reaction PhEt* → cyclo[C(CH2CH2)CHCHCHCHCH]* + H* on Ru(10-15), PhEt: ethylbenzene; optB88-vdW//rev-vdW-DF2 (remark: not checked against measurements); reaction energy (each species adsorbed separately): -0.32 eV
Al(CH3)2Cl(ads) → Al(CH3)2(ads) + Cl(ads) on the Rh(211) surface; r2SCAN+rVV10//rev-vdW-DF2 (remark: this method puts whole depositions too far uphill; the slab's lower magnetic state isn't used); reaction energy (each species adsorbed separately): -0.69 eV
*CH3N → *CH2N + *H on the Al/Ir-terminated IrAl(110) facet; rev-vdW-DF2 (remark: not checked against measurements); reaction energy (each species adsorbed separately): -0.26 eV
reaction Ta((CH3)3CN)(N(CH3)2)3(NH)* → Ta((CH3)3CN)(N(CH3)2)3* + NH* on N-terminated ε-TaN(10-11); optB88-vdW//rev-vdW-DF2 (remark: this method puts whole depositions too far uphill); reaction energy (each species adsorbed separately): -0.66 eV
the reaction Ru(tmm)(CO)3* → Ru(CH2C(CH)CH2)(CO)3* + H* on Ru/Si-terminated CsCl-type RuSi(110), tmm: trimethylenemethane; r2SCAN+rVV10//rev-vdW-DF2 (remark: this method puts whole depositions too far uphill); reaction energy (each species adsorbed separately): -1.42 eV
the reaction SiH3SiH2* → SiH3* + SiH2* on Si-terminated MnP-type RhSi(011) (axes b < a < c); r2SCAN+rVV10//rev-vdW-DF2 (remark: not checked against measurements; an adsorbate has partly split); reaction energy (each species adsorbed separately): -0.52 eV
breakdown of surface-bound Al(N(CH3)2)(CH3)2 into Al(CH3)2 and N(CH3)2 adsorbates on the aluminum-terminated (110) face of γ-phase TiAl; RPBE//rev-vdW-DF2 (remark: this method puts whole depositions too far uphill); reaction energy (each species adsorbed separately): 0.27 eV
amorphous phase of SrTiO3, reaction Sr-O + H2O → Sr-OH + H-O of one molecule with one Sr-O bond, lowest found in a search over such bonds; rev-vdW-DF2 on r2SCAN+rVV10 geometries (remark: the same calculation in r2SCAN+rVV10 missed its lab check on reaction energies; a learned potential made the glass; the search is unsure in glasses with a metal; the attacked bond doesn't fully break); reaction energy (from the free gas and the empty glass, negative if favourable): -0.91 eV
elementary step SiH3N(CH3)2* + * → SiH2N(CH3)2* + H* on tetragonal WSi2(112) with Si termination; optB88-vdW//rev-vdW-DF2 (remark: not checked against measurements); reaction energy (each species adsorbed separately): -1.00 eV
the reaction Mo(NH2)Cl4* → Mo(HCl)(NH)Cl3* on Mo/N-terminated β-Mo2N(001); rev-vdW-DF2 (remark: this method puts whole depositions too far uphill); reaction energy (each species adsorbed separately): 1.33 eV
carbon-doped oxide (SiCOH) with one CH3 per Si (amorphous Si22C22O33H66 model), reaction Si-CH3 + HCl → Si-Cl + CH4 of one molecule with one Si-CH3 bond, at one 1.84 Å bond picked as typical, with the attacked Si bonded to 3 O and 1 C, and the leaving C to 3 H and 1 Si at angles of 110°, 111° and 112° to the bond; r2SCAN on r2SCAN+rVV10 geometries (remark: the same calculation in r2SCAN+rVV10 missed its lab check on reaction energies; the glass is a bond-switching model); reaction energy (from the free gas and the empty glass, with the by-product removed to the gas, negative if favourable): -1.14 eV
Ir(111) with 8.8×10¹⁴ F/cm² on its terrace, etch step *IrF4 + *F → IrF5(g) (the Ir is an adatom, and takes F from the terrace), 1.02 nm² cell; r2SCAN+rVV10 (remark: not checked against measurements; its electronic state is in doubt; the initial surface has a lower form); reaction energy (to the adsorbed products, before desorption): 0.38 eV